According to r²SCAN with semicore states, a Zn atom (bonded to 5 O at 1.99 to 2.15 Å) in amorphous InGaZnO4 of low density (5.24 g/cm³) (defect-free, quenched sample 5) (remark: such values missed their lab check; a learned potential made the glass) has a quadrupole coupling C_Q of ⁶⁷Zn of 13.9 MHz.